Crystal  Theory  Remark  Adsorption energy at the step's foot, from the free atom (negative if bound) [eV]
isolated Cr atom adsorbed at the B-type ledge of Ag(111) (triangular microfacet geometry)  RPBE  the same calculation in r2SCAN+rVV10 missed its lab check on metal adatoms  -1.975